First-principles data

V_O + 2 F near the a-Al₂O₃/a-InGaZnO₄ interface, a-InGaZnO₄ side of interface 1, d = 1.5 Å; HSE06 hybrid DFT (remark: one site in one model; a nearby site is lower; a lower state of another sort isn't counted; a lower structure may be missing; not checked against measurements); binding energy (positive if bound) relative to 2 separate atoms of interstitial F 6.3 Å into the amorphous InGaZnO₄, Fermi level at the VBM of amorphous InGaZnO₄ -3.12 eV; binding energy relative to 2 separated F interstitials 6.3 Å deep in amorphous InGaZnO₄ (positive for binding), with the Fermi level at the a-InGaZnO₄ midgap 2.13 eV